{"formula": "magnesium oxide MgO", "sg": "Fm-3m", "case": "substitutional Sc impurity at the Mg site next to a substitutional B impurity at the Mg site, charge +1, spin 1/2, about Cs symmetry, nucleus: Mg with 6 O at 2.04 to 2.12 Å and 1 B at 2.53 Å, 2.53 Å from the atom with the most spin", "xc": "r2SCAN on HSE06 geometries", "remark": "the isotropic part lacks core polarization", "isotropic part of the ²⁵Mg hyperfine tensor [MHz]": -3.75, "anisotropic ²⁵Mg hyperfine coupling constant b (A∥ = a + 2b) [MHz]": -0.14}